Calculated properties

PET-OMat-S (machine-learned potential) run on orthorhombic VFe2Sn2Pb (Cmmm) finished: atomic volume = 19.1 Å³ per atom